Calculated properties

* SrCa2CuSi2O8 (P-3m1): r²SCAN optical reflectance for 589 nm light 9.857 %, 589 nm refractive index 1.906, absorption index k at 589 nm 0.111, 193 nm refractive index 2.237, absorption index k at 193 nm 0.122